crystal, symmetry, case, method, theoretical E_gap [eV]
trigonal In2GaAlN4, P3m1, ordered P3m1 structure with 20% unlike-atom pairs, WC, 0.51
orthorhombic Ba4Ti3O10, Cmce, under 9 GPa, rSCAN, 2.23